orthorhombic LiAsCO in Cmcm | HSE06+D3(BJ) | K_0 27 GPa
trigonal Ba2Ag in P-3m1 | DFT-PBEsol | K_0 11 GPa